PW6B95-D3(BJ)//ωB97X-D3(BJ) run on reactant complex of the gas-phase reaction Mo((CH3)3CN)2(N(CH3)2)2 + SiH3OH → Mo((CH3)3CN)2(N(CH3)2)(OSiH3) + HN(CH3)2, singlet; second reactant: a molecular model of a lone silanol, in its smallest model; surface modeled: silica (remark: not checked against measurements) finished: enthalpy at 298 K relative to the separated reactants = -34.1 kJ/mol
DD-RSH-CAM run on Ga3AlP4 (space group P-43m), I on P's site, an ordered alloy (remark: this charge state isn't settled) finished: distance from the I atom to its nearest neighbour, Al (charge +2) = 2.72 Å, displacement of the I atom from the lattice site (charge +2) = 0.02 Å, distance from the I atom to its nearest neighbour, Al (charge +1) = 2.70 Å, displacement of the I atom from the lattice site (charge +1) = 0.02 Å, distance from the I atom to its nearest neighbour, Al (charge 0) = 2.67 Å, displacement of the I atom from the lattice site (charge 0) = 0.11 Å
harmonic transition-state theory on rev-vdW-DF2 run on reaction Si2Cl6* → 2 SiCl3* on Si-terminated C54-TiSi2(111) precovered with 3.7 N(CH3)2 per nm², surface cell area 1.36 nm² (remark: this method missed its lab check on clean surfaces' barriers; only an estimate, as no saddle converged; may be too fast, as any rise to the separated fragments isn't counted) finished: log10 of the forward rate constant in s⁻¹ (200 °C) = -5.5, log10 of the forward rate constant in s⁻¹ (300 °C) = -2.0, log10 of the forward rate constant in s⁻¹ (400 °C) = 0.5, log10 of the reaction probability per collision from the gas (300 °C, if the layer doesn't block it) = -15.1
HSE06 ΔSCF on r²SCAN+rVV10 geometries run on hexagonal La2O3 with a bare (0001) surface, F atom (bonded to 3 La of the surface) of reacted HF (split into F (on La) and H (on O)), surface coverage 0.83 nm⁻² (remark: not checked against measurements; other products may be lower; a little less sure, as it converged slowly) finished: core-level F 1s binding-energy shift (relative to F bonded to H in gaseous HF) = -6.39 eV